Calculated properties

With GFN1-xTB (tight binding), we obtain for SnSi₅Ge₆ in Cm, monoclinic a calculated widest DOS gap near the Fermi level EF of 0.301 eV and a calculated E_LUMO − E_HOMO of 0.301 eV.

Calculations on the (0 0 1) facet of MnP-type NiSi in Pnma, orthorhombic (5.5 Å film) with RPBE (remark: doubtful: it includes the strain energy of another functional's geometry) yield a surface energy γ of 1.90 J m-2.

With DFT (PBE), we obtain for the (11-20) surface of MgSnAs2 in R3m (4.3 Å film) a VBM depth below vacuum of 5.39 eV.

As measured, bulk Sb2Se3 (orthorhombic, Pnma) has a smallest direct gap of 1.17 eV (298 K). With GLLB-SC, we obtain for a free-standing 2D crystal of Sb₂Se₃ in Pnma, orthorhombic (1 layer) a calculated minimum direct band gap of 1.577 eV.